Compound & Space group & Case & Functional & Remark & Result \\
\hline
single Zr adatom at a close-packed step of fcc Co(100) & - & - & transition-state theory on RPBE & the same calculation in r2SCAN+rVV10 missed its lab check on barriers; the prefactor is assumed, and may be tenfold off & exchange rate per path for step descent at 25 °C 10000 s⁻¹; exchange rate per path for step descent at 100 °C 450000 s⁻¹; exchange rate per path for step descent at 250 °C 3.4e+07 s⁻¹; exchange rate per path for step descent at 400 °C 3.7e+08 s⁻¹ \\
a-Si$_3$N$_4$ surface model with 4.3 NH$_2$ sites and 4.3 NH sites per nm² & - & etch step (*N)2Si(OH)2 + H2O(g) + H2O(g) → (*N)Si(OH)3 + *NH + H2O(g) (H2O breaking the Si-N back bond, with a second H2O as the proton's relay; once the site has reacted with 1 H2O), reacting Si: initial d(Si-O) = 1.63, 1.66 Å, d(Si-N) = 1.75, 1.79 Å, 1.75 Å bond broken, 1.16 nm² supercell & r²SCAN+rVV10 & not checked against measurements; a better way to the gas may need less; its edge-sharing tetrahedra may be unusually reactive; one patch of a glass that a learned potential made; one site of one small amorphous model; the surface is metastable, as it has a lower form & desorption energy of the gas-phase product 0.37 eV \\
silicon vacancy close to the interface between a SiO$_2$ overlayer and 4H-SiC(11$\bar{2}$0) & - & 4H-SiC side of interface 1, depth 2.3 Å, site with 4 C neighbors & hybrid DFT (HSE06) & one site in one model; this method missed its lab check & isotropic C$\bar{1}$3 hyperfine coupling of the atom with the most spin at charge state -3 133.4 MHz \\
otherwise H-covered 3C-SiC(001)-2×1 & - & reaction SiH2Cl2(g) → SiHCl2* + H* (dissociative adsorption) at the two atoms of one dimer (bare Si and bare Si), 1.52 nm² cell & HSE06-D3(BJ)//r²SCAN+rVV10 & not checked against measurements & reactant adsorption energy (negative if bound) -0.74 eV; E(product) − E(separated reactants) -3.48 eV \\
amorphous In-Ga-Zn-O (In:Ga:Zn = 2:3:1) & - & O atom (neighbours Ga at 1.80 Å (which has 4 O), Ga at 1.92 Å (4 O), In at 2.21 Å (6 O); 3.4 Å from the defect) at an O vacancy holding one H (charge +1; as H on metal; the missing O was bonded to 1 In and 2 Ga; nearest metals Ga at 1.6 Å, In at 2.5 Å, Ga at 2.8 Å, Ga at 2.8 Å and In at 3.2 Å) & LAK ΔSCF on r²SCAN geometries & not checked against measurements; a learned potential made the glass; includes a lasting rearrangement of the glass; without the cell's charged background, about 0.2 eV higher per unit of positive charge & O 1s BE shift vs. mean O BE of the defect-free film 0.04 eV \\
Nb & Im-3m & cleavage on the (111) plane & DFT (r2SCAN) & this method missed its lab check; r2SCAN probably overstates the clean faces' magnetism; leaves out plastic flow and lattice trapping & mode I critical stress intensity factor from the Griffith criterion, minimized over crack-front directions 0.60 MPa m^0.5; mode I critical stress intensity factor from the Griffith criterion, maximized over crack-front directions 0.62 MPa m^0.5 \\
a shorted capacitor of wurtzite Al0.86B0.14N (0001) between Si-ended CoSi2(111) electrodes & - & 8 cation planes thick, ordered alloy with zigzag chains of the rarer cation, fluorite-type CoSi2 strained to fit the film, abrupt single-domain model & r²SCAN+rVV10 & this method missed its lab check; the electrode is strained by up to 7.1%; an electrode reconstructed; includes any change in the interface's bonding & n-type SBH difference between polarization states (away from minus toward the electrode) -0.28 eV; eff. screening length -0.009 Å \\
8-formula-unit SrTiO$_3$ perovskite supercell with 4 Ca substituted for Sr and 4 Hf for Ti & - & P1, one SQS, σ$_{ij}$ = 0 & DFT-PBEsol & not checked against measurements & min. optical phonon freq. at Γ (40 atoms/cell, no NAC) 61 cm^-1; ω$_{max}$(Γ) (optical modes, 40-atom cell, no LO-TO splitting) 819 cm^-1 \\
alpha-Al2O3 & R-3c & Cl on O's site next to La on Al's site, charge 0, spin 1/2, about C1 symmetry, nucleus: Al with 6 O at 1.85 to 2.11 Å, 2.95 Å from the atom with the most spin & hybrid DFT (HSE06) & this charge is never the stable one; the isotropic part lacks core polarization & isotropic hyperfine parameter a for ²⁷Al 543 MHz; ²⁷Al dipolar hyperfine coupling b (A$_∥$ = a$_{iso}$ + 2b) 15.3 MHz \\
sublimation In2(C7H16NO2)2(Me)4(s) → In2(C7H16NO2)2(Me)4(g) (C7H16NO2 has SMILES COCCNCC(C)(C)[O-]) & - & P$\bar{1}$ molecular solid, 2 f.u. in each primitive cell, hypothetical packing borrowed from the analogous aluminum compound & rev-vdW-DF2 & this method missed its lab check on differences between like compounds; this functional's sublimation energies depend on the pseudopotentials & static sublimation energy without vibrational contributions 151.4 kJ/mol; latent heat of sublimation at 298 K, estimated by subtracting 2RT from the static energy 146.4 kJ/mol; energy required to separate the crystal into isolated molecules frozen at their crystal geometry 158.5 kJ/mol; energy of the gas-phase optimised molecule relative to the isolated molecule in its crystal conformation -7.1 kJ/mol \\
O$_3$ on NH$_2$-functionalized α-cristobalite SiO$_2$(101) (4.9 NH$_2$ per nm²) & - & coverage 0.61 per nm², reacted: split into NOH2 (with NH2 from the surface, unbound) and O2 (on Si), 1 O-O bond opened & HSE06-D3//r²SCAN+rVV10 & not checked against measurements; the surface is metastable, as it has a lower form; other products may be lower & adsorption energy of the reacted state relative to the gas-phase molecule (negative if exothermic) -1.17 eV \\
gaseous hydrazine (N2H4) & - & N atom (bonded to 2 H and N; one of 2 alike), isolated molecule & CCSD(T) with a fixed core hole on r²SCAN+rVV10 geometries & - & N 1s binding energy shift relative to N bonded to 3 H in gas-phase NH$_3$ 0.45 eV \\
self-trapped holes (a peroxide at charge +2) in amorphous InGaZnO4 (cooled at 270 K/ps) & - & - & HISS & a learned potential made the glass; not checked against measurements, and a related check on crystals missed & site-to-site spread (1σ) in the +2/0 transition level for sites at the top of the valence band 0.23 eV; standard deviation among valence-band-edge sites of the +2/0 charge-state transition level referenced to the valence band maximum 0.25 eV \\
Si(OEt)4 adsorbed on GaN(0001), with NH2 on three in four of the top Ga atoms and NH3 on the rest & - & coverage 0.95 per nm², intact & r²SCAN+rVV10 & the slab has an unscreened polarization field & net Bader charge of the adsorbate -0.03 e; E$_{vac}$(after adsorption) − E$_{vac}$(before adsorption) -0.64 eV \\
amorphous In-Ga-Zn-O (In:Ga:Zn = 1:3:6) & - & Ga atom (bonded to 4 O; 3.87 Å from the defect) at an O vacancy with one H 2.5 Å away (charge -1; as H on metal; the missing O was bonded to 1 Ga and 2 Zn; the metals nearest to the vacant site are Zn at 1.3 Å, Ga at 1.7 Å, Ga at 2.8 Å, Zn at 2.9 Å and Zn at 3.4 Å) & DFT (r2SCAN) & such values missed their lab check; a learned potential made the glass; metals trap two of the electrons, and in HSE06 such forms are almost never as stable as charge +1; the sign means little, as η is near 1 & ⁷¹Ga quadrupolar coupling constant C_Q -16.7 MHz; η (EFG) 0.98 \\
MgO & Fm-3m & B on Mg's site, net spin 1 μB at charge 0 and 0 μB at charge -1 & DFT (r2SCAN) & this method missed its lab check & acceptor ionization energy (0/−1) 5.43 eV; trap depth E$_c$ − E$_t$ (0/−1) 0.26 eV \\
ordered Hf$_{0.5}$Zr$_{0.5}$O$_2$ & Pc, #7 & nearest-neighbor $\mathrm{N_{O}}$–$\mathrm{N_{O}}$ pair, ordered alloy, lowest-energy configuration for each charge state & DFT (r2SCAN) & the spin is unsure; its two charges lie on unlike sites or axes; not checked against measurements & trap level E$_t$ − E$_v$ (+3/+2) 1.25 eV; shift per unit pressure of the (+3/+2) defect level measured from the valence band edge, E$_T$ − E$_V$ -25 meV/GPa; pressure dependence of the (+3/+2) level depth below E$_C$, d(E$_C$ − E$_T$)/dP 38 meV/GPa \\
bilayer of H-WSeTe (Se-W-Te from the bottom) on H-WSeTe (Te-W-Se from the bottom) in AbA BaB stacking & - & stacking sequence read from the bottom up, capital letters denote anions & optB86b-vdW & not checked against measurements & valence band maximum with respect to the top-surface vacuum level -4.334 eV; conduction-band minimum (CBM) measured from the upper-surface vacuum level -3.466 eV \\
gaseous Ni(Me-amd)Cl & - & Me-amd: N,N'-dimethylacetamidinate & ωB97M-V//ωB97X-D3(BJ) & the singlet is spin-contaminated, so the true gap may be twice this & singlet energy relative to the triplet 37.9 kJ/mol \\
zinc-blende-type GaN alloyed with Li and Ti at cation fractions of 4.17% and 8.33%, respectively & - & zero external stress, random alloy modelled by one Ga$_{42}$Ti$_4$Li$_2$N$_{48}$ SQS & DFT (LDA) & not checked against measurements & unit-cell parameter a 4.467 Å \\
the reaction SiH3Cl* → SiH3* + Cl* on Si-terminated PtSi(011) (axes b < a < c) precovered with 15.8 Si per nm² & - & 1.58 nm² cell & harmonic transition-state theory on rev-vdW-DF2 & this method missed its lab check on clean surfaces' barriers; the search may have missed a lower arrangement of the layer & lg(k$_{fwd}$/s⁻¹) at 200 °C 6.6; lg(k$_{fwd}$/s⁻¹) at 300 °C 7.4; lg(k$_{fwd}$/s⁻¹) at 400 °C 8.0; log10 of the reaction probability per gas-surface collision at 300 °C -4.5 \\
Si diffusion along the Σ11 (332)[1-10] symmetric tilt grain boundary in bcc Mo & - & - & RPBE & the same calculation in r2SCAN missed its lab check & activation energy for diffusion along [1$\bar{1}$0] (including any defect formation energy) 2.87 eV; activation energy for diffusion along [11$\bar{3}$] (including any defect formation energy) 2.38 eV; activation energy difference relative to bulk diffusion, along the easiest direction -1.41 eV; lowest grain-boundary diffusion activation energy relative to bulk, including the segregation energy -1.98 eV \\
reaction Ru(Me-amd)2(CO)2* → Ru(CH3NC(CH3)NCH2)(Me-amd)(CO)2* + H* on Al-terminated RuAl(100) precovered with 2.5 CH3 per nm² & - & 1.61 nm² cell, Me-amd: N,N'-dimethylacetamidinate & RPBE//rev-vdW-DF2 & the barrier may be far too high, as the path may not begin at the reactant's lowest pose; it binds differently on the clean surface & transition-state destabilisation relative to the clean surface, both energies referenced to the gas (positive = less stable) -0.06 eV \\
titanium aluminide & P4/mmm, #123 & freestanding nanowire (growth direction [110], diameter 0.93 nm), Miller indices referred to the four-atom cell, 12 atoms per repeat, Al$_6$Ti$_6$, at 300 K, current parallel to the wire axis & PBEsol on rescaled r²SCAN geometries & not checked against measurements; a lower magnetic state may have been missed & conductance in the ballistic limit 4.59 G₀; area-normalized ballistic conductance 0.525 ×10¹⁵ S/m²; ballistic conductance per unit area relative to bulk 0.592; electrical conductivity normalized to the bulk value for the same constant relaxation time 0.283; relative contribution of the higher-conductance spin channel to the ballistic conductance 50 % \\
amorphous In-Ga-Zn-O (In:Ga:Zn = 2:1:3) & - & O atom (bonded to 3 In; 3.41 Å from the defect) at an O vacancy holding one H (charge -1; as H on metal; the missing O was bonded to 2 In and 2 Zn; nearest metals Zn at 1.8 Å, Zn at 1.9 Å, In at 2.4 Å, In at 3.1 Å and Zn at 3.5 Å) & DFT (r2SCAN) & such values missed their lab check; a learned potential made the glass; the structure isn't a minimum in HSE06; it may ionize in a larger cell; metals trap two of the electrons, and in HSE06 such forms are almost never as stable as charge +1 & ¹⁷O quadrupolar coupling constant C_Q 4.60 MHz; η (EFG) 0.60 \\
YAl3N4 & Cm & Pb on Al's site, an ordered alloy, on the 2a site with 4 N neighbours at a mean 1.96 Å & r²SCAN with HSE06 band edges & a charge may not be stable; such peaks were too low in GaN; this method missed its lab check on levels & PL peak position for radiative hole capture by the 0 charge state 1.20 eV \\
encounter complex in the gas-phase protolytic reaction of AlH(CH$_3$)$_2$ with CH$_3$SH yielding Al(CH$_3$S)(CH$_3$)$_2$ and H$_2$ & - & singlet spin state & PBE0-D3(BJ)//ωB97X-D3(BJ) & not checked against measurements & H$_{rel}$ (298 K, separated reactants as zero) -66.8 kJ/mol \\
wurtzite ZnO & P63mc & Ag on Zn's site next to Li on Zn's site, charge 0, spin 1, about Cs symmetry, nucleus: O with 2 Zn at 1.98 Å, 1 Li at 2.05 Å and 1 Ag at 2.10 Å, 2.1 Å from the atom with the most spin & hybrid DFT (HSE06) & - & ¹⁷O A-tensor eigenvalue of smallest magnitude 10.4 MHz; ¹⁷O HFC principal value A$_{ii}$ (second largest in magnitude) 17.1 MHz; largest-magnitude principal value of the ¹⁷O hyperfine tensor -97.6 MHz; core-polarisation term of the isotropic ¹⁷O HFCC 35.0 MHz \\
zinc-blende gallium phosphide & F$\bar{4}$3m, #216 & nearest-neighbor $\mathrm{V_{Ga}}$–$\mathrm{Si_{Ga}}$ pair, charge -2, atom: Si with 4 P at 2.22 to 2.30 Å, part of the defect & PBEsol ΔSCF on r²SCAN geometries & such values missed their lab check; one k-point can split like atoms by about 0.3 eV; the frozen core may make Si's shifts 10 to 20% too large & Si 2p core-level binding energy shift relative to substitutional Si on the Ga site in charge state +1 -1.00 eV \\
(0001)-oriented wurtzite Al$_{0.67}$Sc$_{0.33}$N between shorted (111)-oriented platinum electrodes & - & 8 cation planes thick, ordered alloy with zigzag chains of the rarer cation, fcc Pt strained to fit the film, abrupt single-domain model, polarized from bottom to top, with one added H atom in the bottom electrode, one per 55 Å², neutral cell, planes counted from the interface that the polarization points away from & r²SCAN+rVV10 & not checked against measurements & out-of-plane polar cation–anion displacement δ$_z$ in cation plane 1 0.44 Å; out-of-plane polar cation–anion displacement δ$_z$ in cation plane 2 0.51 Å; out-of-plane polar cation–anion displacement δ$_z$ in cation plane 3 0.52 Å; out-of-plane polar cation–anion displacement δ$_z$ in cation plane 4 0.51 Å; out-of-plane polar cation–anion displacement δ$_z$ in cation plane 5 0.51 Å; out-of-plane polar cation–anion displacement δ$_z$ in cation plane 6 0.51 Å \\
the aqueous cleavage of the Si-O bond of SiF3-OB(OH)2 (a cluster model of borosilicate glass) by acid hydrolysis with H3O⁺ & - & 3 further explicit waters, etchant at 1 mol/L, associative path & ωB97M-V/C-PCM//B3LYP-D4 & this method missed its lab check; the change with temperature is unreliable; probably too high, as the hydronium must stay beside the bond & log10 of the per-bond transition state theory rate in s⁻¹ at 80 °C in 1 M etchant -0.7; log10 of the per-bond transition state theory rate in s⁻¹ at 160 °C in 1 M etchant -0.4 \\
gas-phase proton-transfer reaction Hf(NH$_2$)Cl$_3$ + NH$_3$ → Hf(NH$_2$)$_2$Cl$_2$ + HCl & - & - & r²SCAN-D4//ωB97X-D3(BJ) & the same calculation in ωB97M-V missed its lab check on transition metals' reaction enthalpies & enthalpy of reaction at 298 K 86.4 kJ/mol \\